Simulation summary

| crystal | symmetry | system | functional | remark | quadrupole coupling eQVzz/h of ⁴⁵Sc [MHz] |
|---|---|---|---|---|---|
| diamond cubic Si | Fd-3m | interstitial Sc, charge +1, spin 1, about C3v symmetry, nucleus: Sc with 10 Si at 2.50 to 2.82 Å, part of the defect and with the most spin | DD-PBE0 on HSE06 geometries | not checked against measurements; the ground state is unsure | -4.86 |